formula; system; functional; remark; O-H stretching vibration wavenumber without anharmonic correction [cm^-1]; O-H bond length [Å]; QTAIM charge of H [e]
interstitial H in non-crystalline In-W oxide of metal ratio In:W = 14:1; -1 charge state, OH with O bonded to In×2 (2.12/2.26 Å), d(H···O) = 1.89 Å to the next O; DFT-r2SCAN; "a learned potential made the glass; this method's wavenumbers just missed their lab check"; 3588; 0.973; 0.58
interstitial H in non-crystalline In-Y oxide of metal ratio In:Y = 5:1; total charge +1, hydroxyl with metal–O distances 2.13 Å (In), 2.43 Å (Y), 2.44 Å (In), H lying 1.81 Å from the nearest other O; DFT-r2SCAN; "a learned potential made the glass; this method's wavenumbers just missed their lab check"; 3362; 0.982; 0.59
interstitial H in non-crystalline In-Al oxide of metal ratio In:Al = 2:1; q = +1, O–H group with O–Al = 1.97 Å, O–In = 2.25, 2.60 Å, H···O = 2.4 Å to the next O; DFT-r2SCAN; "a learned potential made the glass; this method's wavenumbers just missed their lab check"; 3664; 0.969; 0.56
interstitial H in non-crystalline In-Sn oxide of metal ratio In:Sn = 5:1; charge -1 (hydroxyl), O–In bond lengths 2.19, 2.23 and 2.38 Å, H to next O 1.72 Å; DFT-r2SCAN; "a learned potential made the glass; this method's wavenumbers just missed their lab check"; 3215; 0.988; 0.62